crystal, system, functional, Seebeck coefficient α for a doping density of 1e+18/cm³ at 900 K [μV/K], Seebeck coefficient α for a doping density of 1e+19/cm³ at 900 K [μV/K], Seebeck coefficient α for a doping density of 1e+20/cm³ at 900 K [μV/K], Seebeck coefficient α for a doping density of 1e+21/cm³ at 900 K [μV/K]
α-NaS₂Sb, n-type carriers, HSE06+SOC, -707, -509, -313, -127